First-principles data

- Gd2Si2O7 (P21/c), (010) surface, 11.0 Å film: DFT-HSE06 electron affinity χ 1.70 eV
- ScZr5Rh6 (Cmmm), (010) surface, 6.9 Å film: HSEsol workfunction 4.12 eV